aqueous [Ce(C2H4NO2)2(OH)(H2O)3] (dodecahedral, doublet, ligand bound by 2 amine N and 2 carboxyl O; ligand, in any protonation state: glycinate) was studied in ωB97M-V/SMD//B3LYP-D4 with no outer waters, where its IAO partial charge of Ce equals 1.33 e, its mean intrinsic atomic orbital charge per glycinate ligand equals -0.57 e, its partial charge on the hydroxide ligand from intrinsic atomic orbital analysis equals -0.53 e, its average IAO charge per water ligand equals 0.11 e, its IAO partial charge of the most positively charged hydrogen atom equals 0.425 e and its net spin population (α − β) on Ce equals 1.01.